PBE predicts that a neutral Sn-on-Ge antisite in HfSnGe2O8 (space group C222) (36-atom cell) has an average outward breathing displacement of the defect's nearest neighbours of 0.113 Å and a greatest distance moved by any host atom of 0.179 Å. r²SCAN gives CaGa₂(112̄0) surface (space group #194) (slab thickness = 4.5 Å) a calculated energy gap of 0.00 eV.